Simulation summary

| Compound | Symmetry | Case | Theory | Result | expt. |
|---|---|---|---|---|---|
| LaPd2Ge2 | I4/mmm | (100) face, 8.8 Å thick layer | r2SCAN meta-GGA | electronic DOS in a window of about ±0.2 eV centered on the Fermi energy 0.596 states/eV per atom | - |
| tungsten diphosphide (WP2) | Cmc21 | (010) face, 22.4 Å thick layer | DFT (PBEsol) | WF 4.94 eV | - |
| ordered Sn0.25Si0.75O2 | Cmmm | Ge substitutional on Si (Ge_Si) (site 2 of 2), 1/6 substitution | r2SCAN meta-GGA | a 6.077 Å; b lattice parameter 6.251 Å; c-axis lattice parameter 5.697 Å; ⟨dNN⟩ (dopant site, 6-fold coordination) 1.887 Å; per-atom volume change ΔV/V0 2.291 % | - |
| palladium(II) selenide (PdSe) | P63/mmc | (11-20) face, 3.9 Å thick layer | LDA+SOC | computed band-gap energy 0.00 eV | bulk PdSe (P42/m): band gap 0.2 eV (thermal gap) |